Simulation summary

At the r2SCAN with HSE06 band edges level, a P_S center in Sc2S3 (scandium sulfide) [P-1] (most favourable growth environment for this defect, position 2i, (x, y, z) = (0.01, 0.71, 0.88)) shows a formation energy with Fermi level in mid gap of 1.30 eV.